Computed values

We ran PET-OMat-S (machine-learned potential) on Co2Si [#194] and found that its wavenumber of the lowest-lying optical phonon at the Brillouin zone centre (negative if imaginary) is -32.96 cm^-1. We ran HSE06 on ordered K2S0.5Se0.5 [#12] (remark: doubtful: it includes the strain energy of another functional's geometry) and found that its enthalpy of formation is -1.0 eV per atom. When BiNaKRb [#216] is calculated with LDA, the Hill-averaged Poisson ratio is 0.277, the polycrystalline longitudinal sound velocity is 2.664 km s⁻¹, the transverse elastic wave velocity in the polycrystal is 1.479 km s⁻¹ and the Debye temperature Θ_D from the average sound velocity is 152.7 K. When Al2IrRu3Ta2 [#99] is calculated with r²SCAN, the density of states within about 0.2 eV of the Fermi energy is 0.475 states/eV per atom. When InPt2CdBa [#22] is calculated with r²SCAN, the density of states within about 0.4 eV of the Fermi energy is 0.469 states/eV per atom and the max. Γ phonon freq. (computed cell) is 157.9 cm^-1. When RuCa2 [#225] is calculated with LDA, the wavenumber of the lowest-lying optical phonon at the Brillouin zone centre (negative if imaginary) is 139.7 cm^-1. When BaB2GeO6 [#148] is calculated with PET-OMat-S (machine-learned potential), the volume is 12 Å³/atom. When La2PtAu [R-3m] is calculated with HSE06, the calculated E_g is 0.0 eV. We ran HSE06 on ZrCu2In [Fm-3m] and found that its calculated E_g is 0.0 eV. When YLaCN2O2 [#156] is calculated with HISS+SOC, the bulk modulus K is 121 GPa. We ran r²SCAN on ordered Al0.25Ga0.75N [#221] and found that its directionally averaged lattice thermal conductivity κ_L at 300 K is 20.14 W/mK and its directionally averaged lattice thermal conductivity at 300 K without isotope scattering is 20.24 W/mK. When CsBiS2 [R-3m] is calculated with r²SCAN, the wavenumber of the lowest-lying optical phonon at the Brillouin zone centre (negative if imaginary) is 36.94 cm^-1.